Calculated properties

| compound | symmetry | theory | V/N [Å³/atom] |
|---|---|---|---|
| Mg8SeSTe6 | Pm | PET-MAD-S 1.6+D3(BJ) (machine-learned potential) | 30.6 |